{"compound": "tetragonal Sc-Zr-Ga compound Sc2ZrGa", "space_group": "P4/mmm, no. 123", "method": "HSEsol", "elastic-constant Debye temperature TD [K]": 400.7}
{"compound": "orthorhombic ordered In0.8Al0.2Sb0.8As0.2", "space_group": "Imm2, no. 44", "method": "PBEsol", "elastic-constant Debye temperature TD [K]": 213.2}
{"compound": "rhombohedral ordered Ba0.5Sr0.5SO3", "space_group": "R-3, no. 148", "method": "HISS", "elastic-constant Debye temperature TD [K]": 263.4}
{"compound": "trigonal In3PSb2", "space_group": "P3m1, no. 156", "method": "PBEsol", "elastic-constant Debye temperature TD [K]": 212.5}
{"compound": "Zr2TiPdSi4", "space_group": "Pm", "method": "PBEsol", "elastic-constant Debye temperature TD [K]": 364.5}
{"compound": "trigonal MgTlAsCl6", "space_group": "P312, no. 149", "method": "PBEsol", "elastic-constant Debye temperature TD [K]": 169.1}
{"compound": "orthorhombic hafnium tantalum carbide Hf3TaC4", "space_group": "Pmmm, no. 47", "method": "r2SCAN", "elastic-constant Debye temperature TD [K]": 580.0}
{"compound": "orthorhombic rubidium gold bromide Rb4AuBr3", "space_group": "Cmmm, no. 65", "method": "PBEsol", "elastic-constant Debye temperature TD [K]": 122.7}
{"compound": "trigonal GaAlBAs3", "space_group": "P3m1, no. 156", "method": "SOGGA11", "elastic-constant Debye temperature TD [K]": 375.4}
{"compound": "tetragonal Au-Zn compound Au3Zn", "space_group": "P4/mmm, no. 123", "method": "vdW-DF-cx", "elastic-constant Debye temperature TD [K]": 132.4}
{"compound": "trigonal magnesium lead selenide MgPbSe2", "space_group": "P-3m1, no. 164", "method": "optB88-vdW", "elastic-constant Debye temperature TD [K]": 232.8}
{"compound": "tetragonal Nb-Mo-Ru compound Nb2MoRu", "space_group": "P4/mmm, no. 123", "method": "PBEsol", "elastic-constant Debye temperature TD [K]": 427.8}
{"compound": "rhombohedral Cs2SeN2", "space_group": "R-3m, no. 166", "method": "PBEsol", "elastic-constant Debye temperature TD [K]": 157.0}
{"compound": "orthorhombic In2B3As2Sb3", "space_group": "Imm2, no. 44", "method": "PET-MAD-S 1.6 (machine-learned potential)", "elastic-constant Debye temperature TD [K]": 296.4}
{"compound": "tetragonal ordered Mg0.5Zn0.25Cd0.25Se", "space_group": "I-4, no. 82", "method": "vdW-DF-C09", "elastic-constant Debye temperature TD [K]": 213.0}
{"compound": "In5GaP6", "space_group": "C222", "method": "PET-MAD-S 1.6 (machine-learned potential)", "elastic-constant Debye temperature TD [K]": 306.0}